r²SCAN run on Zr2BeBN (space group R-3m, No. 166) finished: energy of formation = -1.2 eV per atom
PBEsol run on HfTaWB2 (space group P4/mbm, No. 127) finished: energy of formation = -0.7 eV per atom
revTPSS run on GaAl4 (space group R-3m, No. 166) finished: energy of formation = 0.0 eV per atom
rev-vdW-DF2 run on Ge9Te (space group Cmc2_1, No. 36) finished: energy of formation = 0.0 eV per atom